Compound, Space group, System, Functional, Remark, Result
amorphous SiO2 with 4.1 OH per nm², -, "reaction PhCOOH → C7H5O2* + H* (by O-H scission, opening one of the surface's Si-O bonds; PhCOOH = benzoic acid), 1.45 nm² cell", optB88-vdW//r2SCAN+rVV10, not checked against measurements; one patch of a glass that a learned potential made; the slab has a lower form, reaction energy from the separated reactants to the adsorbed products -0.74 eV
pristine Mo(110), -, "reaction Mo(NtBu)2(NMe2)2 → Mo(NtBu)2(NMe2)* + NMe2* (Mo(NtBu)2(NMe2)2 = bis(tert-butylimido)bis(dimethylamido)molybdenum) at a full inhibitor layer of 3-hexyne (bound by hexyne → C6H9* + ½ H2; 3.3 per nm²), less one molecule per cell,, 1.54 nm² cell", optB88-vdW//r2SCAN+rVV10, "not checked against measurements; from a constrained structure, not a true saddle", "E_TS − E(separated reactants) 2.09 eV; activation energy E_a referenced to the adsorbed state 3.26 eV; ΔE_TS = E_TS(with inhibitor) − E_TS(without inhibitor), best site on each surface 6.12 eV"
"InGaZnO4 (amorphous, low density, 4.75 g/cm³)", -, "Zn atom (bonded to 4 O; 3.17 Å from the defect) at an O vacancy (charge +2; the missing O was bonded to 1 In and 3 Zn; nearest metals In at 2.0 Å, Zn at 2.0 Å, Zn at 2.3 Å, Zn at 3.1 Å and Zn at 3.2 Å)", LAK on r2SCAN geometries, such values missed their lab check; a learned potential made the glass, C_Q(⁶⁷Zn) 35.8 MHz
polar orthorhombic (Pca21) ZrO2 with In on 6.25% of the cation sites and Ta on 6.25% of the cation sites, -, "stress-free, one quasi-random Zr28In2Ta2O64 cell, single domain, axis 1 the long one and 3 along the polarization as counted from fluorite", DFT-HSE06, not checked against measurements, elastic constant C44 88 GPa; elastic constant C55 77 GPa; elastic constant C66 117 GPa
gaseous Nb(NMe2), -, name: (dimethylamido)niobium, B2GP-PLYP-D3(BJ)//ωB97X-D3(BJ), not checked against measurements; spin-contaminated, vertical electron affinity 0.43 eV; adiabatic electron affinity 0.47 eV; vertical detachment energy of the anion 0.48 eV
wurtzite AlN co-doped with Ti on 4.17% of cation sites and C on 4.17% of anion sites, -, "stress-free, one quasi-random Al46Ti2C2N46 cell, single domain", DFT-r2SCAN, the same calculation in r2SCAN+rVV10 missed its lab check, "piezo coefficient d33 5.4 pm/V; piezo coefficient d31 -2.1 pm/V; piezo coefficient d15 -2.1 pm/V; effective d33,f of a film clamped by its substrate, along c 4.17 pm/V"
"amorphous mixed oxide of indium, gallium and zinc in the atomic proportions 4:1:1", -, "O atom (bonded to 2 Ga and 1 Zn; 2.85 Å from the defect) at an O vacancy (charge 0; the missing O was bonded to 2 In and 2 Ga; nearest metals Ga at 1.5 Å, Ga at 1.7 Å, In at 2.3 Å, In at 2.4 Å and Ga at 3.4 Å)", DFT-r2SCAN, such values missed their lab check; a learned potential made the glass; the structure isn't a minimum in HSE06, ¹⁷O quadrupole coupling C_Q (eQV_zz/h) 4.03 MHz; quadrupole asymmetry parameter η 0.40
ZrP2, No. 62, "r2SCAN structure, axes b < a < c", DFT-HSE06, -, ⟨v_F⟩ 5.96 ×10⁵ m/s
SiHI3* on Ni/Si-terminated NiSi(111), -, -, detailed balance with unit sticking on rev-vdW-DF2, this method missed its lab check on binding energies, lg(k_des/s⁻¹) at T = 200 °C 8.9; lg(k_des/s⁻¹) at T = 300 °C 10.2; lg(k_des/s⁻¹) at T = 400 °C 11.1
clean ruthenium (0001) surface, -, "ordered monolayer of the carboxylic acid C11H5F17O2 (R-COOH → RCOO* + ½ H2, R = 1H,1H,2H,2H-perfluorodecyl), 3.17 molecules per nm², 2 per cell", optB88-vdW on rev-vdW-DF2 geometries, not checked against measurements; noisy by about 0.05 eV, substrate work function before coating 5.32 eV
M-phase (P21/c) HfO2 (-111) film with 6 layers of metal ions and vacuum on both sides, -, "bare, doped with 2 Sm for Hf and 1 O vacancy per 44 Å² cell, dopants in the outermost cation layer", r2SCAN on r2SCAN+rVV10 geometries, not checked against measurements, solution energy (taking up bixbyite Sm2O3 and giving off monoclinic HfO2) -0.464 eV per Sm; E_vac offset change vs. undoped film (dopant-side face − far face) -1.30 eV
net ALD reaction TaF5(g) + 13/2 Si2H6(g) → TaSi2(s) + 39/4 SiH4(g) + 5/4 SiF4(g), -, -, CCSD(T) with measured sublimation enthalpies and rev-vdW-DF2's formation energy of the solid, -, ΔH_rxn(298 K) -4.72 eV